Simulation summary

compound & symmetry & case & theory & remark & result \\
\hline
LaRuSiN & P4/nmm, no. 129 & - & r²SCAN & - & mass density 6.23 g cm⁻³; energy above the lowest-energy combination of other phases 471 meV/atom; E_coh per atom 5.67 eV atom⁻¹; DOS at E_F 0.37 per eV per atom \\
CuGe12Si16P3 & P1, no. 1 & B interstitial (B_i) & r²SCAN & may include the filling of a band, with the framework broken & single-atom boron binding energy in the host -1.81 eV \\
KTi5Te10 (potassium titanium telluride) & P-1, no. 2 & (01-1) surface, alternative termination & r2SCAN+rVV10 & - & surface energy 0.2 J/m^2 \\
FeCo6Si3 (iron cobalt silicide) & P21/m, no. 11 & - & r²SCAN & - & modulus of rigidity (G) 105 GPa; Young's modulus 274 GPa \\
Y2InSe & R-3m & (10-14) surface & r2SCAN+rVV10 & - & work function Φ 3.6 eV \\
PdSi & P213 & (100) surface & BEEF-vdW, on RPBE's structures & - & energy of adsorption E_ad of hydrogen at the BEEF-vdW level -0.19 eV; adsorption energy ΔE_ads of CO calculated with the BEEF-vdW functional -0.57 eV; difference in adsorption energies (H minus CO) at the BEEF-vdW level 0.38 eV \\
Fe3B2 & P4/mbm & double counting: fixed, kelvin: 600 & r2SCAN+DMFT at 600 K with a fixed double counting, paramagnetic & - & paramagnetic DMFT band gap 0.0 eV \\
CuHg2BS4 & I-4, no. 82 & - & r2SCAN+rVV10 & - & magnetic moment per atom 0.0 μB/atom \\
BaMgSbF & P4/nmm, no. 129 & - & r²SCAN & - & modulus of rigidity (G) 25 GPa; Young's modulus 64 GPa \\
intermetallic NpNi4Pt & F-43m, no. 216 & (110) surface & r²SCAN & - & work function Φ 3.7 eV \\
CaGd2O4 (calcium gadolinium oxide) & Pnma, no. 62 & (001) surface & r²SCAN & - & ionization potential 5.9 eV \\
Ni21Sn2B6 & Fm-3m & - & r²SCAN & - & equilibrium crystal shape (ECS) elongation 1; Wulff shape flatness 1; weighted surface energy of the Wulff shape 2.26 J/m^2; 5 nm particle formation energy -0.087 eV atom⁻¹; sphericity of the equilibrium crystal shape 0.96 \\
Bi2AsS & R-3m, no. 166 & (0001) surface & r2SCAN+rVV10 & - & surface energy 0.3 J/m^2 \\
Fe5Co4 & I4/mmm & - & r²SCAN & - & magnetic moment per atom 2.4 μB/atom \\
Ag7In(P2O7)4 & C2, no. 5 & - & HSE & - & calculated energy gap 0.3 eV \\
Ruddlesden-Popper Sr3Mo2O7 & - & (001) surface & r²SCAN & - & r2SCAN E_ads(N2, molecular) -0.21 eV \\
CaNi6Si4 (calcium nickel silicide) & P-6m2, no. 187 & (10-10) surface, nonmagnetic calculation & r²SCAN & - & surface energy 1.8 J/m^2 \\
Sc3Sb2Se & P-3m1 & - & r²SCAN & - & volume 24 Å3/atom \\
Mg11Cd4BeTe16 (magnesium cadmium beryllium telluride) & I-42m, no. 121 & - & HSEsol & - & volume 33 Å3/atom \\
intermetallic CaNd5In3 & P-62m, no. 189 & (0001) surface & r²SCAN & - & surface energy 1.0 J/m^2 \\
intermetallic La2MgAl7 & P-4m2, no. 115 & - & r²SCAN & - & mass density 3.73 g cm⁻³; energy above the lowest-energy combination of other phases 18 meV/atom; E_coh per atom 3.84 eV atom⁻¹; DOS at E_F 0.58 per eV per atom \\
Y20Si11Bi & Amm2, no. 38 & - & r²SCAN & - & B_0 74 GPa \\
Ag8Mg3Ga4IrF28 & Pm, no. 6 & - & r²SCAN & - & E_f -2.3 eV atom⁻¹ \\
MgV2O5 (magnesium vanadium oxide) & Cmcm, no. 63 & - & r²SCAN & - & mass density 3.40 g cm⁻³; energy above the lowest-energy combination of other phases 32 meV/atom; E_coh per atom 5.89 eV atom⁻¹ \\